crystal	system	theory	remark	absolute IR intensity A per cell (E-field perpendicular to the surface) [km/mol]
amorphous InGaZnO4 with a surface OH density of 6.9 nm⁻²	band of the O-H stretch of OH bonded to two Zn (one mode per cell) at the reacting site after the step O-H* + O-SiH2(NEt2)* → (O)2SiH2* + HNEt2 (earlier: SiH2(NEt2)2 binds at O-H and loses NEt2 as HNEt2), in-plane cell area of 1.2 nm²	rev-vdW-DF2	not checked against measurements; one small patch, and a learned potential made the glass; the product may have lower forms	22
bare Si(100), with buckled dimers (p(2×2))	band of the N-C stretch of CH3 bonded to N (mixed with the N-C stretch of CH2 bonded to C and N; rock of CH3 bonded to N; the higher in wavenumber of 2 such; one mode per cell) at the reacting site after the step Hf(NEtMe)4 → Hf(NEtMe)3* + NEtMe*, 1.2 nm² cell	r2SCAN+rVV10	not checked against measurements; the product may have lower forms	1.2
α-cristobalite SiO2(101) with a single-silanol density of 4.9 nm⁻²	band of the Hf-O stretch of O bonded to C and Hf (mixed with the rock of CH3 bonded to C; skeletal bend at CH bonded to two C and O; 2 modes per cell) at the reacting site after the step O-H* + Hf(OiPr)4 → O-Hf(OiPr)3* + iPrOH, in-plane cell area of 1.6 nm²	rev-vdW-DF2	not checked against measurements; the product may have lower forms	1.0
β-Si3N4(0001) with 6.0 NH2 and 6.0 NH per nm²	band of the N-H stretch of hydrogen-bonded NH2 bonded to Hf and Si (one mode per cell) at the reacting site after the step N-H* + HfCl4 → N-HfCl3* + HCl, 1.5 nm² cell	PBEsol	not checked against measurements; the product may have lower forms	42